DFT results

We ran PBEsol on a (100)-oriented Pr₂NBi surface (P4/nmm) (4.6 Å thick film) and found that its density of states within about 0.2 eV of the Fermi level is 3.495 states/eV per atom and its spin polarisation near the Fermi level is 99.96 %.

We ran r2SCAN on potassium germyl (P2₁/m) and found that its mean electron mass is 0.61 electron masses.

When Ba₂TeSeS₂ (Pm) is calculated with GLLB-SC, the calculated band gap is 1.18 eV.

We ran LDA on Mo substituting for V in Ta5VSn2 (P-4m2) (1 in 4) and found that its density of states within about 0.4 eV of the Fermi level is 1.056 states/eV per atom.